{"compound": "AuAsS4", "space_group": "P-1, No. 2", "system": "neutral V_Au defect (site 1 of 2), 36-atom supercell, referenced to the pure elements", "method": "MACE-MPA-0 (machine-learned potential)", "remark": "doubtful: it includes the strain energy of another functional's geometry", "E_f [eV]": 0.43}